First-principles data

Formula	Symmetry	measured	Method	Rigidity modulus [GPa]	Young's modulus [GPa]
BAsO4	C222_1	-	r2SCAN	56.3	123
GdAg7V8O8F32	P1	-	r2SCAN	14	37
K3BiO3	P2_13	-	r2SCAN	11	28
Au3VTe4	P-43m	-	r2SCAN+rVV10	15	39
Cs2InGaTeS3	Cm	-	r2SCAN+rVV10	6	17
CsTa16C8P4Se8	P-6m2	-	r2SCAN	32	82
K2Ir3Ge3	Cmcm	-	r2SCAN	23	60
In2O3	Pbca	In2O3 (phase not stated): Young's modulus 160.03 GPa (film, 298 K, crystallised by plasma bombardment at -800 V bias, on glass, 30 nm indentation depth, nanoindentation)	r2SCAN+rVV10	73	192
Cu4Ga3OsTe8	P-4	-	r2SCAN	23	62
Cu3Ni2TaO6	C2/m	-	r2SCAN+U	48	129
Zn3CoO4	Pmn2_1	-	r2SCAN+U	40	110
Sc3WRe5	R-3m	-	PBEsol	81	217